| Crystal | Space group | Theory | Remark | Result |
|---|---|---|---|---|
| ZrHSeBr | R3m | r²SCAN + SOC | - | spin-splitting energy ΔE (VB) 190 meV; conduction-band spin splitting 28 meV |
| Zn8Ni3Ca3 | Immm, No. 71 | r²SCAN | - | density of states at the Fermi level 0.50 per eV per atom |
| Ir4Ni5 | I4/mmm, No. 139 | r²SCAN | metallic, and in good metals electrons carry most of the heat | ratio of bulk modulus to shear modulus 2.05; longitudinal sound velocity 5.35 km s⁻¹; shear wave velocity 2.91 km s⁻¹; mean acoustic wave velocity 3.24 km s⁻¹; θ_Debye 418 K; minimum lattice thermal conductivity κ_min 1.2 W m⁻¹ K⁻¹ |
| BaSr2CuF8 | P-1 | r²SCAN shifted to the HSE06 gap | - | index of refraction at 589 nm along a principal axis tilted 40° from b 1.44; RI at 589 nm (37° from the c axis) 1.46; refractive index n at 49° from [100] (λ = 589 nm) 1.47 |
| AgMg2 | Fd-3m, No. 227 | r²SCAN | - | bulk modulus K 58 GPa |
| C10H4O9Sr2 | C2/c, No. 15 | r²SCAN+rVV10 | - | number of 1s electrons per hydrogen atom in filled states 0.5; hydrogen 1s band centre (filled states only, valence band top at zero) -5.89 eV; number of 2p electrons per carbon atom in filled states 2.4; carbon 2p band centre (filled states only, valence band top at zero) -4.88 eV; number of 2p electrons per oxygen atom in filled states 4.8; oxygen 2p band centre (filled states only, valence band top at zero) -2.96 eV |
| Na2ReBr6 | R-3 | r²SCAN+rVV10 | - | first-neighbor distance r(Re–Br) 2.53 Å; first-neighbor distance r(Na–Br) 2.91 Å |
| VAt2 | P-3m1, No. 164 | r²SCAN + SOC | - | magnetocrystalline anisotropy energy per unit volume 0.17 MJ/m³; magnetic anisotropy energy (MAE) 0.11 meV per magnetic atom |
| HfK2Cl8 | C2/m, No. 12 | r²SCAN+rVV10 | - | energy separation between the two highest valence bands 0.03 eV |
| tetragonal lithium amide | - | HSE06 | - | calculated smallest direct band-gap energy E_g,dir 5.07 eV; calculated band gap in the presence of spin-orbit coupling 4.88 eV |
| ordered RbYTe0.5Se1.5 | P3m1, No. 156 | r²SCAN+rVV10 | - | mean atomic volume 32 Å³ per atom |
| Pt9VMg2 | P4/mmm, No. 123 | r²SCAN | - | Mg-site V_zz 0.11 ×10²¹ V/m²; η of the EFG at Mg 0.00; size of the Mg NMR quadrupolar coupling C_Q 0.536 MHz; highest NQR transition frequency for Mg 0.161 MHz; V-site V_zz -0.61 ×10²¹ V/m²; η of the EFG at V 0.00 |
| Ta2CoCaN4 | Cmcm, No. 63 | r²SCAN | - | size of the Co NMR quadrupolar coupling C_Q 54.5 MHz; highest NQR transition frequency for Co 11.6 MHz; Ta-site V_zz -6.58 ×10²¹ V/m²; η of the EFG at Ta 0.90; size of the Ta NMR quadrupolar coupling C_Q 504 MHz; highest NQR transition frequency for Ta 98.6 MHz |
| vanadium ferrite (Fe2VO4) | C2/m, No. 12 | r²SCAN+U | - | hole effective mass m_h* at 3° from the (100) normal 2.9 m_0; hole effective mass along b 7.6 m_0; hole eff. mass (3° from c) 10 m_0 |
| La4As2TeSe | P2/m | r²SCAN+rVV10 | - | plasma energy 3.66 eV; root mean square (RMS) electron velocity on the Fermi surface 6.09 ×10⁵ m/s; ρ_0 × λ 23.3 ×10⁻¹⁶ Ω m²; ħω_p,min 3.47 eV; max. plasma freq. 3.83 eV; resistivity × MFP along the best axis 21.7 ×10⁻¹⁶ Ω m² |
| C14H20O2 | P-1, No. 2 | HSE06 | - | calculated bandgap 4.4 eV |